Calculations on hexagonal RuAl$_{4}$ (space group P-6m2) with MACE-MPA-0 (machine-learned potential) yield a volume of 15.5 Å³ per atom.
With rVV10, we obtain for orthorhombic ordered HfSe$_{0.5}$S$_{0.5}$ (space group Imma) a density of states within about 0.2 eV of the Fermi level of 0.389 states/eV per atom.
With DD-r2SCANH, we obtain for orthorhombic MgZn$_{3}$Se$_{3}$Te (space group Amm2) (+3% equibiaxial strain in (001)) a computed band gap of 2.62 eV.
With HSE06, we obtain for CaZnSi (space group P63/mmc) a formation energy of -0.46 eV per atom.
With EAM (force field), we obtain for Ta4W (space group I4/m) (remark: without LO-TO splitting) a highest zone-center phonon frequency of 170 cm⁻¹.
Calculations on tetragonal CaZrIr$_{2}$ (space group P4/mmm) (-3% equibiaxial strain in (001)) with HSE06 yield a density of states within about 0.2 eV of the Fermi level of 0.272 states/eV per atom, an energy relative to the unstrained cell of 30.22 meV/atom and a mean in-plane stress, positive in tension of -8.536 GPa.
With PBEsol, we obtain for hexagonal ordered BaGe$_{1.5}$Si$_{0.5}$ (space group P-6m2) a resistivity times mean free path, ρλ (in the basal plane) of 17.02 10⁻¹⁶ Ω m², a resistivity times mean free path, ρλ (along c) of 32.05 10⁻¹⁶ Ω m² and a Poisson's ratio (Hill average) of 0.347.
Calculations on hexagonal Zr$_{2}$S (space group P6$_{3}$/mmc) (+1.5% [0001] uniaxial strain, lateral dimensions fixed) with PBEsol (remark: without LO-TO splitting) yield a highest zone-center phonon frequency of 318 cm⁻¹.